TS2 (Si–O bond cleavage, SiO2 model cluster Si(OSiH3)3-OH, aqueous F⁻ etchant), 3 further explicit waters, etchant at 1 mol/L, associative path; at this point: Si-O breaks and H transfer by B3LYP-D4/C-PCM => length of the Si–O bond to the leaving group 3.027 angstrom, unsigned wavenumber of the imaginary mode 832 cm^-1
third transition state in the aqueous cleavage of the Si-O bond of SiF3-OSi(OH)3 (a cluster model of SiO2) by HF with H3O⁺, 3 further explicit waters, etchant at 1 mol/L, its parts already together, associative path; at this point: H transfer by B3LYP-D4/C-PCM => length of the Si–O bond to the leaving group 1.855 angstrom, unsigned wavenumber of the imaginary mode 504 cm^-1
fourth transition state in the aqueous cleavage of the Si-O bond of SiF3-OH by OH⁻, 3 further explicit waters, etchant at 1 mol/L, associative path; at this point: Si-O breaks by B3LYP-D4/C-PCM => length of the Si–O bond to the leaving group 2.475 angstrom, unsigned wavenumber of the imaginary mode 89 cm^-1
transition state 3 of the Si(OH)F2-OSiH3 + HF2⁻ reaction in water (Si–O scission pathway, cluster model of SiO2), 6 further explicit waters, etchant at 1 mol/L, associative path; at this point: H transfer by B3LYP-D4/C-PCM => length of the Si–O bond to the leaving group 1.859 angstrom, unsigned wavenumber of the imaginary mode 471 cm^-1
second transition state in the aqueous cleavage of the Si-O bond of Si(OSiH3)2F-OSiH3 (a cluster model of SiO2) by two HF, 3 further explicit waters, etchant at 1 mol/L, its parts already together, associative path; at this point: 2 H transfers by B3LYP-D4/C-PCM => length of the Si–O bond to the leaving group 1.828 angstrom, unsigned wavenumber of the imaginary mode 440 cm^-1
first transition state in the aqueous cleavage of the Si-O bond of Si(OH)2F-OSiH3 (a cluster model of SiO2) by H2O2 (keeping its O-O bond), 3 further explicit waters, etchant at 1 mol/L, associative path; at this point: Si-O forms and H transfer by B3LYP-D4/C-PCM => length of the Si–O bond to the leaving group 1.640 angstrom, unsigned wavenumber of the imaginary mode 392 cm^-1, interatomic distance r(Si-O) for the developing bond 1.949 angstrom, angle θ between the incipient bond and the bond to the leaving group (LG) 83 degrees
third transition state in the aqueous cleavage of the Si-O bond of Si(NHSiH3)2(OH)-OSiH3 (a cluster model of silicon oxynitride) by water (helped by H3PO4), 3 further explicit waters, etchant at 1 mol/L, associative path; at this point: H transfer by B3LYP-D4/C-PCM => length of the Si–O bond to the leaving group 1.864 angstrom, unsigned wavenumber of the imaginary mode 594 cm^-1
second transition state in the aqueous cleavage of the Si-O bond of SiF3-OSi(OH)F2 (a cluster model of SiO2) by acid hydrolysis with H3O⁺, 3 further explicit waters, etchant at 1 mol/L, associative path; at this point: Si-O breaks and 2 H transfers by B3LYP-D4/C-PCM => length of the Si–O bond to the leaving group 1.868 angstrom, unsigned wavenumber of the imaginary mode 547 cm^-1